Computed values

| Crystal | Symmetry | Case | Functional | Remark | Result |
|---|---|---|---|---|---|
| gas-phase bond cleavage in CoBr2⁻ yielding CoBr + Br⁻ | - | - | ωB97M-V//ωB97X-D3(BJ) | not checked against measurements | dissociation energy at 0 K 2.89 eV |
| F at the Σ7 (321)[-111] symmetric tilt grain boundary in fcc Rh | - | most stable interstitial site, one solute atom per 0.81 nm² | r2SCAN | this method missed its lab check | dopant or impurity segregation energy, bulk Rh substitutional site as zero (negative if trapped) -0.73 eV |
| magnesium-doped HfO2, monoclinic P21/c polymorph, 3.12% cation-site substitution, 1.56% of O sites vacant as compensation | - | in-plane cell vectors of the polar phase's (001) plane scaled by -2% biaxial strain, own orientation of lowest energy, one special quasi-random Hf31MgO63 cell | HSE06 on r2SCAN+rVV10 geometries | not checked against measurements | calculated band gap Eg (counting any defect levels) 5.61 eV |
| CH2CHNH2* → CH2CHNH* + H* on Al/Ni-terminated NiAl(110) | - | - | rev-vdW-DF2 | this method missed its lab check | activation energy (Ea) relative to the adsorbed reactant state 0.86 eV; transition-state energy referenced to the vapour-phase reactant 0.00 eV |
| reaction CFBr(g) + e⁻ → CF(g) + Br⁻(g) | - | - | B2GP-PLYP-D3(BJ)//ωB97X-D3(BJ) | not checked against measurements | thermochemical threshold at 0 K -0.66 eV |
| the reaction CH3C(N)N* → CH3CN* + N* on Co(0001) | - | - | harmonic transition-state theory on r2SCAN+rVV10//rev-vdW-DF2 | the same calculation in rev-vdW-DF2 missed its lab check on barriers; the program warned about an electronic state | log10 kf(200 °C) in s⁻¹ 2.5; log10 kf(300 °C) in s⁻¹ 4.4; log10 kf(400 °C) in s⁻¹ 5.8; lg(k_rev/s⁻¹) at 300 °C, site-normalised, unit coverages 3.6 |
| bare RuAl(110) | - | surface Al atom (bonded to 6 Ru and Al, and to 2 F of the adsorbate; 0.2 Å above the adsorbate-free surface's top heavy atom) beside reacted WF6 (split into F4W (on Al and Ru) and 2 × F (on Al and Ru)), coverage 1.00 per nm² | r2SCAN ΔSCF on r2SCAN+rVV10 geometries | its lab check passed, but had no case like this; other products may be lower | Al 2p3/2 core-level shift with respect to the substrate line 1.37 eV; Al 2p3/2 CLS in the initial-state approximation, relative to the substrate peak 1.20 eV; final-state contribution to the Al 2p3/2 core-level shift relative to the substrate peak 0.17 eV |
| amorphous form of InGaZnO4 | - | Ga atom (bonded to 4 O at 1.80 to 1.89 Å) (the lower in coupling of 2 such), non-defective cell, melt-quench realization 7 | r2SCAN | such values missed their lab check; a learned potential made the glass | ⁷¹Ga C_Q -26.2 MHz; electric-field-gradient (EFG) asymmetry η 0.57 |
| wurtzite Al0.83Sc0.17N with compensating vacancies on 4.17% of the cation sites and compensating vacancies on 4.17% of the N sites | - | stress-free, one quasi-random Al38Sc8N46 cell | PBEsol | - | open-circuit longitudinal sound velocity along the c axis 8.55 km/s |
| bixbyite In2O3 | - | N_{O}-N_{O} pair, charge +1, spin 1/2, about C2 symmetry, nucleus: In with 5 O at 2.11 to 2.24 Å and 1 N at 2.30 Å, 2.3 Å from the atom with the most spin, mean of 2 alike | r2SCAN on HSE06 geometries | rough, as it's sensitive to the k-mesh; the isotropic part lacks core polarization | ¹¹⁵In isotropic hyperfine constant -52.3 MHz; axial hyperfine parameter b for indium-115 (with A∥ = a + 2b) 4.23 MHz |
| wurtzite Al0.67Sc0.33N alloyed with Ga at 16.7% of the cation sites | - | biaxially strained (+3%) (0001) film, single Al24Sc16Ga8N48 SQS, coherent polarization reversal through the layered hexagonal phase | r2SCAN+rVV10 | - | transition-state cell volume normalized per cation site 21.75 Å3; c/a at the transition state 1.315; calculated band gap Eg (at the transition state) 1.94 eV |
| ZnO | P63mc, No. 186 | wurtzite phase, under pure shear stress on the (11-22) plane in the [-1-123] direction | r2SCAN | - | τ_true at shear strain γ = 21% 7.54 GPa; τ_true at shear strain γ = 24.5% 7.65 GPa; τ_true at shear strain γ = 26.2% 7.52 GPa; τ_true at shear strain γ = 28% 7.24 GPa |
| amorphous GaZnO_x (Ga/Zn = 1/1) | - | Ga atom (neighbours O at 1.82, 1.83 and 1.85 Å; nearest metal Zn at 3.14 Å; 1.9 Å from the defect) at an O vacancy (charge +1; the missing O was bonded to 2 Ga and 1 Zn; nearest metals Ga at 1.8 Å, Ga at 1.9 Å, Zn at 2.6 Å, Ga at 3.5 Å and Ga at 3.8 Å) | LAK on r2SCAN geometries | not checked against measurements; a learned potential made the glass; the isotropic part lacks core polarization; this form is never the stable one in HSE06 | isotropic average Tr(A)/3 of the ⁶⁹Ga hyperfine tensor 645 MHz; smallest-magnitude principal value of the ⁶⁹Ga hyperfine tensor 599 MHz; ⁶⁹Ga hyperfine tensor eigenvalue of second-largest magnitude 602 MHz; ⁶⁹Ga hyperfine coupling Azz (largest-magnitude principal value) 735 MHz |
| RuSi | Pm-3m | interstitial Si, in an open site, not as a dumbbell, lowest such form found | PBEsol + dilute-defect thermodynamics | not checked against measurements | E_f^eff (300 °C, stoichiometric) 6.39 eV; Arrhenius formation energy at 300 °C in Ru-rich material (0.2 at.% excess Ru) 7.24 eV; Arrhenius formation energy at 300 °C in Si-rich material (0.2 at.% excess Si) 5.55 eV |
| gaseous ScCl(SMe) | - | name: chloro(methanethiolato)scandium | ωB97M-V//ωB97X-D3(BJ) | not checked against measurements | EA_ad 1.24 eV |
| SiO2/Si(001) (model 3) | - | interstitial H (charge -1; 8.9 Å into the Si from the interface; nearest its centre are H at 0.0 Å, Si at 1.7 Å and Si at 2.4 Å) in a stack | PBEsol on HSE06 geometries | atoms' shifts narrowly missed their lab check; one small model of the interface | defect-induced initial-state Si 2p core-level shift for one atom 1.7 Å from the defect center -0.40 eV; average initial-state Si 2p BE shift due to the defect for 2 atoms 2.4 Å from its center -0.35 eV; mean defect-induced chemical shift of the silicon 2p binding energy (initial state, 2 atoms, lower-valued of 2 environments at 2.6 Å from the defect centre) -0.48 eV; defect-induced Si 2p core-level binding energy shift (initial-state approximation, single atom at 2.6 Å from the defect centre, higher-valued of 2 groups there) -0.32 eV; defect-induced initial-state Si 2p core-level shift for one atom 2.7 Å from the defect center -0.43 eV; defect-induced initial-state Si 2p core-level shift for one atom 2.8 Å from the defect center -0.28 eV |